Formula & Case & Theory & Remark & Gallium-71 quadrupolar coupling C_Q [MHz] \\
\hline
non-crystalline InGaZnO₄ formed by cooling at 3 kelvin per picosecond & Ga atom (bonded to 5 O at 1.91 to 1.98 Å), pristine, quenched model 4 & HSE06 on r2SCAN geometries & such values missed their lab check; a learned potential made the glass; the sign means little, as η is near 1 & 10.3 \\